compound & space group & method & calculated band gap [eV] & experiment \\
\hline
TlSe-type InGaSe2 & I4/mcm & vdW-DF-cx & 0.00 & - \\
zinc-blende BePo & F-43m & DD-RSH-CAM with spin-orbit coupling & 1.56 & - \\
LaIr$_{3}$In$_{2}$ & P6/mmm & r2SCAN meta-GGA & 0.00 & - \\
bismuth magnesium titanate & R3 & HSE06 hybrid DFT & 4.17 & - \\
HBrO & P2$_{1}$2$_{1}$2$_{1}$ & HSE06 hybrid DFT & 3.11 & - \\
SrTeO3 & Ama2 & DD-r2SCANH with spin-orbit coupling & 3.59 & - \\
Li$_{2}$HgOBr$_{2}$ & Cmc2$_{1}$ & G0W0 with spin-orbit coupling & 4.83 & - \\
Rb$_{4}$MgZnO$_{4}$ & I222 & r2SCAN meta-GGA & 2.92 & - \\
antifluorite dipotassium monosulfide & - & HSE06 hybrid DFT & 3.36 & - \\
Sr$_{3}$O$_{2}$(CN$_{2}$) & P$\bar{3}$m1 & HSE06 hybrid DFT & 4.64 & - \\
strontium monosulfide & Pm$\bar{3}$m & HSE06 hybrid DFT & 2.72 & SrS (face-centred cubic, Fm-3m): band gap 4.3 eV \\
TlHS & Cmc2$_{1}$ & vdW-DF-cx & 1.14 & - \\
BaMg$_{3}$Al$_{2}$ & P6/mmm & DFT (PBEsol) & 0.00 & - \\
antimony(III) iodide & C2/m & DD-r2SCANH with spin-orbit coupling & 2.30 & SbI3 (R-3): band gap 2.3 eV \\
LiTl$_{2}$ScCl$_{6}$ & R$\bar{3}$ & r2SCAN+rVV10 & 4.05 & - \\
HfTi$_{2}$Sb & I$\bar{4}$ & r2SCAN meta-GGA & 0.00 & - \\
Li2SeCl6 & P312 & r2SCAN+rVV10 & 2.86 & - \\
Ra2SrF6 & P-3m1 & HSE06 hybrid DFT & 7.88 & - \\
LiMgTl$_{2}$ & Fm$\bar{3}$m & DFT (PBEsol) & 0.00 & - \\
BiCdSe$_{2}$I & C2/m & HSE06 hybrid DFT & 2.03 & - \\
NiHfS$_{2}$ & P6$_{3}$mc & HSE06 hybrid DFT & 0.74 & - \\
Zn3Ga2Si3N8 & P-4 & HSE06 hybrid DFT & 4.15 & - \\
ZnInGaTe$_{4}$ & I$\bar{4}$ & HSE06 hybrid DFT & 1.40 & - \\
CuPN2 & I-42d & HSE06 hybrid DFT & 3.29 & - \\
Cs$_{2}$GeCl$_{4}$ & Fmm2 & HSE06 hybrid DFT & 2.77 & - \\
LiNbO3-type magnesium metastannate & - & HSE06 hybrid DFT & 4.23 & MgSnO3 (phase not stated): optical gap 3.38 eV (film, direct allowed, spray-deposited from 1:1 Mg:Sn solution, annealed at 500 C, Tauc plot) \\
La$_{2}$SI & R$\bar{3}$m & r2SCAN+rVV10 & 0.00 & - \\
MgCdS$_{2}$ & P3m1 & an optimally tuned hybrid with spin-orbit coupling & 3.73 & - \\
ReTcZn & P$\bar{3}$m1 & r2SCAN meta-GGA & 0.00 & - \\
aluminium antimonide & F$\bar{4}$3m & HSE06 hybrid DFT & 1.78 & band gap 1.6 eV (sphalerite, 298 K) \\
K$_{2}$LiWSb$_{3}$O$_{12}$ & P312 & r2SCAN meta-GGA & 2.15 & - \\
Ti$_{2}$Bi$_{2}$N & P$\bar{3}$m1 & r2SCAN meta-GGA & 0.00 & - \\